Computed values

PET-OMat-S (machine-learned potential) run on ScRuCo2C (P4/mmm) finished: energy of formation = -0.3 eV/atom
DFT-PBEsol run on BiY4P2Se (#10) finished: energy of formation = -1.6 eV/atom
DFT-HSE06 run on ZnGeO3 (Amm2) finished: computed band gap = 3.4 eV
DFT-HSE06 run on HgAg2SiSe4 (#121) finished: computed band gap = 0.9 eV
DFT-PBEsol run on ordered Zr0.5Ti0.5W2 (#216) finished: volume = 18 Å³/atom
DFT-r2SCAN run on Hf2VMo2 (R-3m) finished: density = 11.48 g/cm³, mean distance to the nearest neighbour = 2.708 Å, lattice constant a = 4.644 Å, lattice constant c = 13.93 Å, mean distance from the Hf site to its 14 nearest neighbours = 3.015 Å
DFT-HSE06 run on NaICl2 (C2/c), +2% biaxial strain in the (001) plane, other dimensions held finished: computed smallest direct gap = 2.727 eV, energy relative to the unstrained cell = 2.091 meV/atom, mean in-plane stress, positive in tension = 0.492 GPa
DFT-PBEsol run on Pt6Te3Se (R3) finished: energy of formation = -0.2 eV/atom
DFT-PBEsol run on BeRbSb (#187) finished: computed smallest direct gap = 0.908 eV
DFT-r2SCAN run on AlBiO2S (#99) finished: density = 6.500 g/cm³, mean distance to the nearest neighbour = 2.082 Å, lattice constant a = 3.710 Å, lattice constant c = 5.568 Å, mean distance from the Al site to its 5 nearest neighbours = 1.994 Å
MACE-MPA-0 (machine-learned potential) run on Hf3WN4 (Cmmm) finished: energy of formation = -1.4 eV/atom
DFT-r2SCAN run on ordered AuAlSe1.5S0.5 (#1) finished: mean electronic relative permittivity = 8.269, long-wavelength refractive index (mean over directions) = 2.876